First-principles data

[DFT (PBEsol)] monoclinic AlIn₄As₂Sb₃ in Cm, #8: lowest ω_opt(Γ) (< 0 if imaginary) = 36.22 1/cm